First-principles data

Task: estimate the HSE result for the (100) surface of ScNi2B2C (I4/mmm) (8.4 Å film).
Answer: computed band gap Eg 0.00 eV
Measurements on bulk ScNi2B2C (I4/mmm) find a band gap of 0 eV (a metal, no gap).

Task: estimate the GGA-PBEsol result for Rb2CdO2 (Pbcn).
Answer: computed band gap Eg 1.37 eV

Task: estimate the HSE06+D3(BJ) result for PtSe8SnV2 (C2/m).
Answer: computed band gap Eg 0.00 eV

Task: estimate the HSE result for Y3InS (Cmcm).
Answer: computed band gap Eg 0.00 eV